r2SCAN molecular dynamics gives one impact of a neutral 6.8 eV Xe atom on clean (111) surface of platinum (incident at 30° from the normal, on a line that passes 0.41 Å from Pt at the top and 0.81 Å from Pt 2.3 Å below the top, slab at 0 K) (remark: not checked against measurements; one trajectory, not a mean) a kinetic energy of the scattered Xe of 1.95 eV, a fraction of incident energy retained by the reflected Xe of 28.7 %, a θf (scattered Xe, from normal) of 27 deg and an angle through which the reflected Xe projectile is deflected from its original direction of 124 deg.